Computed values

Calculations on trigonal Tl₂Zr(PO₄)₂ (P-3) with DFT (r2SCAN) yield an effective mass of electrons of 0.93 m₀.
With r2SCAN+U+rVV10, we obtain for tetragonal HgCoBr₄ (P-42c) an effective mass of electrons of 0.31 m₀.
With r2SCAN+U, we obtain for monoclinic CeEu₂TaO₆ (P2₁/c) an effective mass of electrons of 1.30 m₀.
Calculations on triclinic C₁₆H₂₆N₂S₂ (P-1) with r2SCAN+rVV10 yield an effective mass of electrons of 4.40 m₀.
With DFT (r2SCAN), we obtain for orthorhombic BaH₂P₂O₆·2H₂O (C222₁) an effective mass of electrons of 0.96 m₀.
Calculations on triclinic C₁₄H₁₁NO₃S (P-1) with r2SCAN+rVV10 yield an effective mass of electrons of 8.10 m₀.
Calculations on triclinic Ca₁₀InNb₅O₂₄ (P1) with DFT (r2SCAN) yield an effective mass of electrons of 2.20 m₀.
With r2SCAN+rVV10, we obtain for triclinic Tl₂UBr₆ (P-1) an effective mass of electrons of 9.60 m₀.
With DFT (r2SCAN), we obtain for monoclinic Ag₃Zn₂F₈ (C2/m) an effective mass of electrons of 26.00 m₀.
Calculations on cubic LiMnIrH₆ (F-43m) with DFT (r2SCAN) yield an effective mass of electrons of 0.79 m₀.
With r2SCAN+U, we obtain for orthorhombic Mg₁₄MnCrO₁₆ (Pmmm) an effective mass of electrons of 2.90 m₀.
Calculations on orthorhombic Na₅TiCl₈ (Cmmm) with r2SCAN+U+rVV10 yield an effective mass of electrons of 12.00 m₀.
With DFT (r2SCAN), we obtain for tetragonal LiSr₂AgO₄ (P4/mmm) an effective mass of electrons of 1.10 m₀.
With r2SCAN+U, we obtain for monoclinic SrAgNiF₆ (P2₁/c) an effective mass of electrons of 5.20 m₀.
Calculations on monoclinic C₁₈H₁₉BrO₂ (P2₁) with r2SCAN+rVV10 yield an effective mass of electrons of 4.50 m₀.
Calculations on orthorhombic AgInTe₂ (silver indium telluride) (Pna2₁) with r2SCAN+rVV10 yield an effective mass of electrons of 0.08 m₀.